DFT results

| Crystal | System | Method | Remark | Result |
|---|---|---|---|---|
| hydroxylated monoclinic HfO₂(1̄11) surface (2.3 terminal OH/nm², 2.3 bridging OH/nm²) | surface Hf atom (bonded to 6 O, and to I of the adsorbate; 1.8 Å below the adsorbate-free surface's top heavy atom; one of 3 alike) beside reacted HfI4 (split into HfI3 (on Hf and O) and I (on Hf)), coverage 0.76 × 10¹⁴ cm⁻² | PBEsol ΔSCF on r2SCAN+rVV10 geometries | its lab check passed, but had no case like this; other products may be lower; less sure for a transition metal in a compound | ΔEB(Hf 4f7/2) relative to the substrate line 0.06 eV |
| clean (0001)-oriented α-Al₂O₃ surface | Hf atom (in Cl2Hf; bonded to 2 Cl, and to 4 O of the surface) of the adsorbed product of the step HfCl3* → HfCl2* + Cl* (earlier: HfCl4 dissociates at its bond to Cl), coverage 0.73 × 10¹⁴ cm⁻² | PBEsol ΔSCF on r2SCAN+rVV10 geometries | not checked against measurements; the product may have lower forms; less sure for a transition metal in a compound | Hf 4f7/2 binding energy shift relative to Hf bonded to 4 Cl in gas-phase HfCl₄ -1.72 eV |
| bare Mo(110) surface | Hf atom (in C6H18HfN3; bonded to 3 N, and to 2 Mo of the surface) of the adsorbed product of the step Hf(NMe2)4 → Hf(NMe2)3* + NMe2*, coverage 0.89 × 10¹⁴ cm⁻² | r2SCAN ΔSCF on r2SCAN+rVV10 geometries | not checked against measurements; the product may have lower forms; less sure for a transition metal in a compound | core-level Hf 4f7/2 binding-energy shift (relative to Hf bonded to 4 N in gaseous Hf(NMe2)4, after adding the adsorbate-free surface's work function) -0.64 eV; initial-state part of the Hf 4f7/2 shift (relative to Hf bonded to 4 N in gaseous Hf(NMe2)4, after adding the adsorbate-free surface's work function) 1.98 eV; final-state (screening) part of the Hf 4f7/2 shift (relative to Hf bonded to 4 N in gaseous Hf(NMe2)4, after adding the adsorbate-free surface's work function) -2.62 eV |
| Si₀.₅Ge₀.₅(100)-(2×1):H with one H per dimer atom | Hf atom (in C6H18HfN3; bonded to 3 N, and to Si of the surface) of the adsorbed product of the step Si-H* + Hf(NMe2)4 → Si-Hf(NMe2)3* + HNMe2, coverage 0.82 × 10¹⁴ cm⁻² | HSE06 ΔSCF on r2SCAN+rVV10 geometries | not checked against measurements; one random arrangement of the alloy; the product may have lower forms; less sure for a transition metal in a compound | shift of the Hf 4f7/2 core-electron binding energy (CEBE) from that of Hf bonded to 4 N in an isolated Hf(NMe2)4 molecule -0.22 eV |
| bare Ir(111) surface | Hf atom (bonded to 4 I, and to 4 Ir of the surface) of intact adsorbed HfI4, coverage 0.98 × 10¹⁴ cm⁻² | PBEsol ΔSCF on r2SCAN+rVV10 geometries | not checked against measurements; partly dissociated, with a bond stretched by over 18%; at best metastable, as a reacted form is lower; less sure for a transition metal in a compound | XPS chemical shift of Hf 4f7/2 vs. Hf bonded to 4 I in HfI₄(g) (adsorbate-free surface work function added) -2.00 eV |
| α-cristobalite SiO2(101) with 4.9 single silanols per nm² | Hf atom (in C12H15HfO; bonded to O and 10 C, and to O of the surface) of the adsorbed product of the step O-Hf(MeCp)2(OMe)* + H2O → O-Hf(MeCp)2(OH)* + MeOH (earlier: Hf(MeCp)2Me(OMe) binds at O-H and loses Me as CH4), coverage 0.61 per nm² | PBEsol ΔSCF on r2SCAN+rVV10 geometries | not checked against measurements; the product may have lower forms; less sure for a transition metal in a compound | core-level Hf 4f7/2 binding-energy shift (relative to Hf bonded to O and 11 C in gaseous Hf(MeCp)2Me(OMe)) 1.05 eV |
| bare Ru(0001) surface | Hf atom (bonded to 4 F, and to Ru of the surface) of intact adsorbed HfF4, coverage 0.99 × 10¹⁴ cm⁻² | RPBE ΔSCF on r2SCAN+rVV10 geometries | not checked against measurements; less sure for a transition metal in a compound | XPS chemical shift of Hf 4f7/2 vs. Hf bonded to 4 F in HfF₄(g) (adsorbate-free surface work function added) -4.27 eV |
| bare Rh(111) surface | Hf atom (in C6H18HfN3; bonded to 3 N, and to 3 Rh of the surface) of the adsorbed product of the step Hf(NMe2)4 → Hf(NMe2)3* + NMe2*, coverage 1.01 × 10¹⁴ cm⁻² | PBEsol ΔSCF on r2SCAN+rVV10 geometries | not checked against measurements; the product may have lower forms; less sure for a transition metal in a compound | core-level Hf 4f7/2 binding-energy shift (relative to Hf bonded to 4 N in gaseous Hf(NMe2)4, after adding the adsorbate-free surface's work function) 0.13 eV |
| AlN(10-10), with one NH2 on each top Al and one H on each top N | Hf atom (in Cl3Hf; bonded to 3 Cl, and to 2 N of the surface) of the adsorbed product of the step N-H* + HfCl4 → N-HfCl3* + HCl, coverage 1.08 per nm² | r2SCAN ΔSCF on r2SCAN+rVV10 geometries | not checked against measurements; the product may have lower forms; less sure for a transition metal in a compound | Hf 4f7/2 binding energy shift relative to Hf bonded to 4 Cl in gas-phase HfCl₄ -3.70 eV; Hf 4f7/2 initial-state shift vs. Hf bound to 4 Cl in HfCl₄(g) -2.57 eV; screening contribution to the Hf 4f7/2 binding energy shift with respect to Hf bound to 4 Cl atoms in gaseous HfCl₄ -1.13 eV |
| hydroxylated anatase TiO₂(001) at a terminal OH coverage of 4.7 nm⁻² | Hf atom (in C8H25HfN4; bonded to 4 N, and to 2 O of the surface) of reacted Hf(NMe2)4 (turned into C8H25HfN4 (with H from the slab, on O and Ti)), coverage 0.78 × 10¹⁴ cm⁻² | r2SCAN ΔSCF on r2SCAN+rVV10 geometries | not checked against measurements; the real surface's full reconstruction is left out; other products may be lower; less sure for a transition metal in a compound | shift of the Hf 4f7/2 core-electron binding energy (CEBE) from that of Hf bonded to 4 N in an isolated Hf(NMe2)4 molecule 1.21 eV; initial-state part of the Hf 4f7/2 shift (relative to Hf bonded to 4 N in gaseous Hf(NMe2)4) 2.27 eV; final-state (screening) part of the Hf 4f7/2 shift (relative to Hf bonded to 4 N in gaseous Hf(NMe2)4) -1.06 eV |
| Si(100)-(2×1), with one H on each dimer atom | Hf atom (in C13H17HfO; bonded to O and 10 C, and to Si of the surface) of the adsorbed product of the step Si-H* + Hf(MeCp)2Me(OMe) → Si-Hf(MeCp)2(OMe)* + CH4, coverage 0.85 per nm² | PBEsol ΔSCF on r2SCAN+rVV10 geometries | not checked against measurements; the product may have lower forms; less sure for a transition metal in a compound | core-level Hf 4f7/2 binding-energy shift (relative to Hf bonded to O and 11 C in gaseous Hf(MeCp)2Me(OMe)) -0.37 eV |